| Crystal | System | Functional | Remark | Result |
|---|---|---|---|---|
| gas-phase reaction SiF2Cl2 → SiF2Cl + Cl | - | r2SCAN-D4//PBE0-D3(BJ) | - | bond strength as the dissociation enthalpy at T = 298 K 468.6 kJ/mol |
| the gas-phase reaction CrO2(OiPr)2 → CrO2(OiPr) + OiPr | - | ωB97M-V//PBE0-D3(BJ) | not checked against measurements; unsure, as CCSD(T) disagrees | bond strength as the dissociation enthalpy at T = 298 K 281.8 kJ/mol; ΔrG (298 K, 1 bar) 217 kJ/mol; ΔrG (500 K, 1 bar) 172 kJ/mol; ΔrG (700 K, 1 bar) 128 kJ/mol |
| gas-phase reaction WBr → W + Br | - | r2SCAN-D4//PBE0-D3(BJ) | a ground state's spin is unsure | bond strength as the dissociation enthalpy at T = 298 K 348.2 kJ/mol |
| gas-phase reaction Pb(OEt)2 → Pb(OEt) + OEt | - | r2SCAN-D4//PBE0-D3(BJ) | not checked against measurements | bond strength as the dissociation enthalpy at T = 298 K 258.6 kJ/mol |
| gas-phase reaction AlBr3(thf) → AlBr3 + THF | thf: tetrahydrofuran | CCSD(T)//PBE0-D3(BJ) | - | bond strength as the dissociation enthalpy at T = 298 K 153.2 kJ/mol |
| gas-phase reaction SnCl2(NHMe2) → SnCl2 + HNMe2 | - | CCSD(T)//PBE0-D3(BJ) | not checked against measurements | bond strength as the dissociation enthalpy at T = 298 K 113.7 kJ/mol |
| the gas-phase reaction HfPh4 → HfPh3 + Ph | - | ωB97M(2)//PBE0-D3(BJ) | not checked against measurements | bond strength as the dissociation enthalpy at T = 298 K 389.6 kJ/mol |
| gas-phase reaction GaH2(NH2) → GaH(NH2) + H | - | ωB97M-V//PBE0-D3(BJ) | not checked against measurements | bond strength as the dissociation enthalpy at T = 298 K 343.4 kJ/mol; ΔrG (298 K, 1 bar) 306 kJ/mol; ΔrG (500 K, 1 bar) 280 kJ/mol; ΔrG (700 K, 1 bar) 254 kJ/mol |
| the gas-phase reaction V(iBu)Cl3 → VCl3 + iBu | - | ωB97M-V//PBE0-D3(BJ) | unsure, as CCSD(T) disagrees | bond strength as the dissociation enthalpy at T = 298 K 164.4 kJ/mol; ΔrG (298 K, 1 bar) 105 kJ/mol; ΔrG (500 K, 1 bar) 64 kJ/mol; ΔrG (700 K, 1 bar) 23 kJ/mol |
| gas-phase reaction W(CO)5(N2) → W(CO)5 + N2 | - | ωB97M-V//PBE0-D3(BJ) | this method missed its lab check | bond strength as the dissociation enthalpy at T = 298 K 92.7 kJ/mol; ΔrG (298 K, 1 bar) 49 kJ/mol; ΔrG (500 K, 1 bar) 18 kJ/mol; ΔrG (700 K, 1 bar) -12 kJ/mol |
| gas-phase reaction P(NMe2)2 → P(NMe2) + NMe2 | - | r2SCAN-D4//PBE0-D3(BJ) | not checked against measurements | bond strength as the dissociation enthalpy at T = 298 K 256.5 kJ/mol |
| the gas-phase reaction Nb(NtBu)Br3 → Nb(NtBu)Br2 + Br | - | PBE0-D3(BJ) | not checked against measurements | bond strength as the dissociation enthalpy at T = 298 K 379.6 kJ/mol; reaction entropy at 298 K and 1 bar 165 J/(mol K) |
| gas-phase reaction AlMe3(NH2Me) → AlMe3 + MeNH2 | - | ωB97M-V//PBE0-D3(BJ) | this method missed its lab check | bond strength as the dissociation enthalpy at T = 298 K 109.5 kJ/mol; ΔrG (298 K, 1 bar) 61 kJ/mol; ΔrG (500 K, 1 bar) 29 kJ/mol; ΔrG (700 K, 1 bar) -2 kJ/mol |
| gas-phase reaction GeCl3(dmp) → GeCl3 + dmp | dmp: 3-dimethylaminopropyl | r2SCAN-D4//PBE0-D3(BJ) | not checked against measurements | bond strength as the dissociation enthalpy at T = 298 K 299.5 kJ/mol |
| the gas-phase reaction SnH3(NMe2) → SnH2(NMe2) + H | - | r2SCAN-D4//PBE0-D3(BJ) | - | bond strength as the dissociation enthalpy at T = 298 K 275.0 kJ/mol |
| gas-phase reaction Sc(Me-amd)3 → Sc(Me-amd)2 + Me-amd | Me-amd: N,N'-dimethylacetamidinato | r2SCAN-D4//PBE0-D3(BJ) | not checked against measurements | bond strength as the dissociation enthalpy at T = 298 K 431.1 kJ/mol |
| gas-phase reaction BH2(CF3) → BH(CF3) + H | - | ωB97M-V//PBE0-D3(BJ) | not checked against measurements | bond strength as the dissociation enthalpy at T = 298 K 453.0 kJ/mol; ΔrG (298 K, 1 bar) 418 kJ/mol; ΔrG (500 K, 1 bar) 393 kJ/mol; ΔrG (700 K, 1 bar) 367 kJ/mol |
| gas-phase reaction ReO3(OiPr) → ReO3 + OiPr | - | r2SCAN-D4//PBE0-D3(BJ) | not checked against measurements | bond strength as the dissociation enthalpy at T = 298 K 416.3 kJ/mol |
| the gas-phase reaction VCl3(NHMe) → VCl3 + NHMe | - | PBE0-D3(BJ) | not checked against measurements | bond strength as the dissociation enthalpy at T = 298 K 267.7 kJ/mol; reaction entropy at 298 K and 1 bar 172 J/(mol K) |
| gas-phase reaction WCl5(CO) → WCl5 + CO | - | PBE0-D3(BJ) | this method missed its lab check; spin-orbit coupling is treated only roughly | bond strength as the dissociation enthalpy at T = 298 K 50.5 kJ/mol; reaction entropy at 298 K and 1 bar 146 J/(mol K) |
| the gas-phase reaction InCl2(OSiMe3) → InCl2 + OSiMe3 | - | CCSD(T)//PBE0-D3(BJ) | not checked against measurements | bond strength as the dissociation enthalpy at T = 298 K 369.7 kJ/mol |
| gas-phase reaction ReCp(CO)2(SMe2) → ReCp(CO)2 + Me2S | - | r2SCAN-D4//PBE0-D3(BJ) | not checked against measurements | bond strength as the dissociation enthalpy at T = 298 K 208.6 kJ/mol |
| the gas-phase reaction CrO2(OtBu)2 → CrO2(OtBu) + OtBu | - | ωB97M(2)//PBE0-D3(BJ) | not checked against measurements | bond strength as the dissociation enthalpy at T = 298 K 361.8 kJ/mol |
| gas-phase reaction W(CO)5(PH3) → W(CO)4(PH3) + CO | - | CCSD(T)//PBE0-D3(BJ) | - | bond strength as the dissociation enthalpy at T = 298 K 183.8 kJ/mol |
| gas-phase reaction RuI4 → RuI3 + I | - | r2SCAN-D4//PBE0-D3(BJ) | not checked against measurements | bond strength as the dissociation enthalpy at T = 298 K 175.5 kJ/mol |
| gas-phase reaction Ti(SiCl3)(NMe2)3 → Ti(NMe2)3 + SiCl3 | - | ωB97M-V//PBE0-D3(BJ) | not checked against measurements; unsure, as CCSD(T) disagrees | bond strength as the dissociation enthalpy at T = 298 K 280.6 kJ/mol; ΔrG (298 K, 1 bar) 223 kJ/mol; ΔrG (500 K, 1 bar) 182 kJ/mol; ΔrG (700 K, 1 bar) 142 kJ/mol |
| the gas-phase reaction CF3I → CF3 + I | - | ωB97M-V//PBE0-D3(BJ) | - | bond strength as the dissociation enthalpy at T = 298 K 218.0 kJ/mol; ΔrG (298 K, 1 bar) 177 kJ/mol; ΔrG (500 K, 1 bar) 149 kJ/mol; ΔrG (700 K, 1 bar) 122 kJ/mol |
| the gas-phase reaction Cr(nacnac)3 → Cr(nacnac)2 + nacnac | nacnac: N,N'-dimethyl-2,4-pentanediiminato | r2SCAN-D4//PBE0-D3(BJ) | not checked against measurements | bond strength as the dissociation enthalpy at T = 298 K 303.9 kJ/mol |
| the gas-phase reaction Mo(CO)5 → Mo(CO)4 + CO | - | ωB97M-V//PBE0-D3(BJ) | this method missed its lab check | bond strength as the dissociation enthalpy at T = 298 K 146.6 kJ/mol; ΔrG (298 K, 1 bar) 100 kJ/mol; ΔrG (500 K, 1 bar) 67 kJ/mol; ΔrG (700 K, 1 bar) 35 kJ/mol |
| gas-phase reaction MoCl → Mo + Cl | - | ωB97M(2)//PBE0-D3(BJ) | - | bond strength as the dissociation enthalpy at T = 298 K 371.9 kJ/mol |
| gas-phase reaction BiCl2(hmds) → BiCl2 + hmds | hmds: bis(trimethylsilyl)amido | r2SCAN-D4//PBE0-D3(BJ) | not checked against measurements | bond strength as the dissociation enthalpy at T = 298 K 242.7 kJ/mol |
| gas-phase reaction Co(nacnac)3 → Co(nacnac)2 + nacnac | nacnac: N,N'-dimethyl-2,4-pentanediiminato | PBE0-D3(BJ) | not checked against measurements; the functionals disagree widely | bond strength as the dissociation enthalpy at T = 298 K 93.9 kJ/mol; reaction entropy at 298 K and 1 bar 311 J/(mol K) |